low-density non-crystalline InGaZnO4 (mass density 5.24 g/cm³), O atom (bonded to 2 In and 1 Zn; to 3 In and 1 Zn without the defect; 2.47 Å from the defect) at an O vacancy holding two H (charge +2; as one H on metal and a hydroxyl; the missing O was bonded to 2 In and 2 Zn; nearest metals In at 2.0 Å, In at 2.2 Å, Zn at 2.2 Å, Zn at 2.3 Å and Ga at 3.4 Å) / HSE06 on r2SCAN geometries (remark: such values missed their lab check; a learned potential made the glass) / quadrupole coupling C_Q of ¹⁷O: 2.75 MHz